First-principles data

lithium carbide (Li2C2) [Immm, no. 71]
functional: r2SCAN
self-trapping energy E_ST of a hole: 0.43 eV
hole polaron level above the VBM: 1.08 eV

ordered Mg0.5Zn0.5SiN2 [Pc, no. 7]
functional: r2SCAN
mass per unit volume: 4.02 g/cm³
energy above the convex hull of competing phases: -3 meV per atom
cohesive energy: 5.13 eV per atom

Ta2Zr5RbN8 [R-3m, no. 166]
functional: r2SCAN
elastic shear modulus: 121 GPa
elastic modulus (E): 305 GPa

PtSr2BON [P4/nmm, no. 129]
functional: r2SCAN+rVV10
magnetic moment: 0.00 Bohr magnetons per atom

MgCd4Te5 [I-4m2]
functional: r2SCAN+rVV10
theoretical band gap: 1.47 eV

Sn3Ti4CaO12 [P4mm, no. 99]
functional: r2SCAN
atomic volume: 13.3 A^3/atom

OsPtAg [R-3m]
functional: r2SCAN
elastic shear modulus: 72 GPa
elastic modulus (E): 194 GPa

Zn2FeRuP4O14 [P-1, no. 2]
functional: r2SCAN+rVV10
B_0: 141 GPa